According to HSE06, a P–Sn defect pair (P(Ge)–Sn(Ge)) in Ge-I (remark: shallow levels aren't counted) has a most favorable charge state for all E_F from VBM to CBM of 1 e.